{"compound": "InSnSe2", "space_group": "R-3m", "method": "r2SCAN+rVV10", "permittivity at 633 nm (ε1)": 14, "permittivity at 633 nm (ε2)": 18}
{"compound": "orthorhombic SrAg6Au6", "space_group": "Immm", "method": "r2SCAN", "permittivity at 633 nm (ε1)": -14, "permittivity at 633 nm (ε2)": 8.1}
{"compound": "tetragonal Ag3ZnGa12", "space_group": "P4/mmm", "method": "r2SCAN", "permittivity at 633 nm (ε1)": -46, "permittivity at 633 nm (ε2)": 24}
{"compound": "SrAgAl3", "space_group": "I4mm", "method": "r2SCAN", "permittivity at 633 nm (ε1)": -6.2, "permittivity at 633 nm (ε2)": 22}
{"compound": "Ca2LaPt9", "space_group": "R-3m", "method": "r2SCAN", "permittivity at 633 nm (ε1)": -8.1, "permittivity at 633 nm (ε2)": 24}
{"compound": "tetragonal La2ScRh4Si3", "space_group": "P-4m2", "method": "r2SCAN", "permittivity at 633 nm (ε1)": 6.5, "permittivity at 633 nm (ε2)": 16}
{"compound": "hexagonal Fe3Al2Ge", "space_group": "P63/mmc", "method": "r2SCAN", "permittivity at 633 nm (ε1)": 11, "permittivity at 633 nm (ε2)": 21}
{"compound": "MgZn2Al", "space_group": "Cmcm", "method": "r2SCAN", "permittivity at 633 nm (ε1)": -17, "permittivity at 633 nm (ε2)": 43}
{"compound": "tetragonal Ti8FeNi3", "space_group": "P4/mmm", "method": "r2SCAN", "permittivity at 633 nm (ε1)": 0.50, "permittivity at 633 nm (ε2)": 26}
{"compound": "tetragonal Hf4NbZn3", "space_group": "P4/mmm", "method": "r2SCAN", "permittivity at 633 nm (ε1)": 5.1, "permittivity at 633 nm (ε2)": 22}
{"compound": "orthorhombic AcZrAsO2", "space_group": "Cmcm", "method": "r2SCAN", "permittivity at 633 nm (ε1)": 6.4, "permittivity at 633 nm (ε2)": 3.8}
{"compound": "monoclinic PdCu3Zn", "space_group": "C2/m", "method": "r2SCAN", "permittivity at 633 nm (ε1)": -14, "permittivity at 633 nm (ε2)": 10}
{"compound": "rhombohedral BaSrCuZn", "space_group": "R3m", "method": "r2SCAN+rVV10", "permittivity at 633 nm (ε1)": -12, "permittivity at 633 nm (ε2)": 7.0}
{"compound": "orthorhombic La2Pd5Au5", "space_group": "Pmmm", "method": "r2SCAN", "permittivity at 633 nm (ε1)": -5.0, "permittivity at 633 nm (ε2)": 22}
{"compound": "Sc4CSe2S", "space_group": "P2/m", "method": "r2SCAN", "permittivity at 633 nm (ε1)": 5.5, "permittivity at 633 nm (ε2)": 5.5}
{"compound": "rhombohedral Sc4Rh2Au", "space_group": "R-3m", "method": "r2SCAN", "permittivity at 633 nm (ε1)": -3.7, "permittivity at 633 nm (ε2)": 16}